Calculated properties

| compound | space group | theory | low-frequency dielectric constant | measured |
|---|---|---|---|---|
| Li4H7N3 | P1 | HSE | 5.9 | - |
| AgInSn2S6 | C2/m | r²SCAN | 15.7 | - |
| K35F39 | P2/m | r2SCAN+rVV10 | 5.1 | - |
| AcNaO2 | I4_1/amd | r²SCAN | 15.1 | - |
| InScO3 | R-3 | r²SCAN | 14.9 | - |
| lanthanum lutetium oxide (LaLuO3) | R3c | r²SCAN | 21.4 | LaLuO3 (perovskite, Pnma): static permittivity = 22 (single crystal) |
| AcCl2F | P6_3/mmc | r2SCAN+rVV10 | 7.8 | - |
| CsLi3N12 | C2 | r²SCAN | 5.0 | - |